hybrid DFT (HSE06) run on baddeleyite (zirconium(IV) oxide), Zr(i), charge +1, spin 1/2, about C1 symmetry, nucleus: Zr with 7 O at 2.13 to 2.29 Å and 1 Zr at 2.76 Å, 2.76 Å from the atom with the most spin (remark: hardly checked against measurements for such a metal; much of the isotropic part may be the PAW potential's error; the isotropic part is numerically unsure by about 3 MHz; the orbital term is left out, and may be large; the isotropic part lacks core polarization) finished: smallest-magnitude principal value of the ⁹¹Zr hyperfine tensor = -7.76 MHz, ⁹¹Zr principal hyperfine coupling constant of intermediate magnitude = 8.51 MHz, A(⁹¹Zr) principal value (largest in magnitude) = -42.2 MHz
hybrid DFT (HSE06) run on hafnium zirconate [Pc], Ga(Hf), polar orthorhombic phase, Hf and Zr in alternate (001) planes, charge +1, spin 1, about C1 symmetry, nucleus: Zr with 7 O at 2.02 to 2.35 Å, 2.35 Å from the atom with the most spin (remark: a lower, rearranged state exists; the isotropic part is numerically unsure by about 3 MHz; the isotropic part lacks core polarization) finished: smallest-magnitude principal value of the ⁹¹Zr hyperfine tensor = 4.33 MHz, ⁹¹Zr principal hyperfine coupling constant of intermediate magnitude = 4.58 MHz, A(⁹¹Zr) principal value (largest in magnitude) = 5.11 MHz